When LuAg2 [I4/mmm] is calculated with RPBE + Boltzmann transport with electron-phonon scattering (remark: the same calculation in r2SCAN missed its lab check), the electrical resistivity due to phonon scattering at 295 K, current along a is 7.80 micro-ohm cm, the phonon-limited electrical resistivity along c at 295 K is 7.26 micro-ohm cm, the 295 K lattice-scattering resistivity ρph (harmonic mean over the three principal axes) is 7.61 micro-ohm cm and the carrier mean free path of the electrons at 295 K, as the ρλ product over the electron-phonon resistivity is 21.2 nm.

We ran ωB97M-V//ωB97X-D3(BJ) on gas-phase negative ion formation via e⁻ + SnCl3(NH2) → SnCl2(NH2) + Cl⁻ (remark: not checked against measurements) and found that its minimum energy thermochemically required for the reaction at 0 K is 0.03 eV.

We ran harmonic transition-state theory on rev-vdW-DF2 on the reaction Mo(H2O)(NH)* → Mo(NH)* + H2O* on Mo/N-terminated β-Mo2N(001) (remark: this method missed its lab check on barriers) and found that its log10(k1/s⁻¹), forward step, T = 200 °C is 6.8, its log10(k1/s⁻¹), forward step, T = 300 °C is 7.8 and its log10(k1/s⁻¹), forward step, T = 400 °C is 8.5.

We ran r²SCAN on a free-standing 1.23 nm thick (111) film of CoSi2 [Fm-3m] (12 atomic layers, both faces Si-terminated and cut 0.77 Å above the next Co layer, with 8.2 H atoms/nm² adsorbed in an ordered layer on the top face, 300 K, current along [10-1], by projection on atomic spheres) and found that its relative contribution of adsorbed hydrogen to the ballistic conductance is 0.3 %, its ballistic conductance projected onto layer 1 from the top (Si), normalised to the total is 2.5 %, its ballistic conductance projected onto layer 2 from the top (Co), normalised to the total is 13.0 %, its ballistic conductance projected onto layer 3 from the top (Si), normalised to the total is 1.7 %, its ballistic conductance projected onto layer 4 from the top (Si), normalised to the total is 1.6 % and its ballistic conductance projected onto layer 5 from the top (Co), normalised to the total is 15.9 %.

When MoO2Cl2 on Mo(111) is calculated with r²SCAN+rVV10//rev-vdW-DF2 (remark: the same calculation in rev-vdW-DF2 missed its lab check; some starts fell apart, so it may be short-lived), the chemisorption or physisorption energy (negative if bound) is -6.83 eV and the formation energy relative to Mo(s), HCl(g), H2O(g) and H2(g) is -7.15 eV.

We ran ωB97M-V//ωB97X-D3(BJ) on the formation of ZrHCl2⁺ by gas-phase elimination of atomic H from the rearranged molecular ion ZrH2Cl2⁺ (remark: not checked against measurements) and found that its energy of dissociation at 0 K is 2.24 eV.

When a N-on-O substitution (N_{O}) in tetragonal rutile SnO2 (net charge +1, S = 1 spin state, roughly Cs-symmetric) is calculated with PBEsol on HSE06 geometries (remark: such values missed their lab check; this charge is never the stable one; not corrected for spin contamination), the axial ZFS DSS from the spin-spin interaction alone is 30125 MHz and the unsigned ZFS E value (electron spin dipolar term only) is 753 MHz.

When Sb on C's site in 4H-SiC [P63mc] (4H polytype, hexagonal (h) C site, neutral, 1 unpaired electron, averaged over directions) is calculated with r²SCAN + T-matrix and Boltzmann transport (remark: this method missed its lab check; leaves out scattering by the defect's spin or reorientation), the lattice thermal conductivity κL (300 K, 1e17 defects/cm³) is 422 W m-1 K-1, the κL at 300 K with 1 × 10¹⁸ defects/cm³ is 388 W m-1 K-1, the phononic thermal conductivity at 300 K with 1 × 10¹⁹ defects per cubic centimetre is 296 W m-1 K-1 and the lattice heat conductivity for 1 × 10²⁰ defects per cubic centimetre at 300 K is 145 W m-1 K-1.

When an O atom (bonded to C and Si, and to Cu of the surface; one of 2 alike) of intact adsorbed Si(nPr)(OMe)3 on bare Cu(111) slab (at a coverage of 0.67/nm²) is calculated with PBEsol ΔSCF on r²SCAN+rVV10 geometries (remark: its lab check passed, but had no case like this), the O 1s core-level binding energy (CLBE, Fermi-level reference, aligned to one measured peak) is 532.76 eV.

When a Zn atom (neighbours O at 1.91, 1.96 and 2.01 Å; H at 1.71 Å; nearest metal Zn at 2.89 Å; 1.71 Å from the defect) at interstitial H (charge -1; as H on metal; nearest metals Zn at 1.7 Å, In at 1.8 Å, In at 2.7 Å, Zn at 3.3 Å and In at 3.4 Å) in amorphous oxide with a metal composition of In:Ga:Zn = 1:3:6 is calculated with HSE06 ΔSCF on r²SCAN geometries (remark: not checked against measurements; a learned potential made the glass; usually not the lowest form at this charge; without the cell's charged background, about 0.2 eV higher per unit of positive charge), the zinc 2p core-level binding energy minus its mean value in the film without defects is -0.05 eV.

We ran RPBE on Rh migration by the vacancy mechanism in Rh [Fm-3m] (path: a nearest-neighbour hop) (remark: the same calculation in PBEsol missed its lab check) and found that its activation volume for migration (positive when the barrier increases with pressure) is 3.1 Å³, its dE_m/dε for in-plane biaxial strain, (111) plane (ε > 0 in tension, min. over orientations) is -82 meV/%, its strain derivative of the migration barrier for biaxial strain in the (111) plane (tensile positive), maximum over orientations is -58 meV/%, its (∂Em/∂ε)_min over orientations, uniaxial stress along [100], tension positive is -119 meV/% and its maximum strain derivative of the migration barrier over orientations, uniaxial stress along [100] (tensile strain positive) is 31 meV/%.

We ran B2GP-PLYP-D3(BJ)//ωB97X-D3(BJ) on the gas-phase dissociative ionization e⁻ + Mo(MeCp)(CO)2(NO) → Mo(MeCp)(CO)(NO) + CO⁺ + 2 e⁻ (remark: not checked against measurements) and found that its minimum energy thermochemically required for the reaction at 0 K is 16.32 eV.